Computed values

With RPBE, we obtain for an In₅P₄As(100) slab in Imm2, #44 (8.5 Å film) a CBM depth below vacuum of 3.60 eV.